Calculated properties

Compound & Space group & Functional & Maximum magnetic moment on an individual atom [Bohr magnetons] & Magnetisation μ$_{0M}$ [T] & Energy gain of the FM state over the most stable alternative spin configuration [meV per magnetic atom] \\
\hline
V$_2$OCl$_4$ & P2 & r2SCAN+U+rVV10 & 2.51 & 0.00 & -12 \\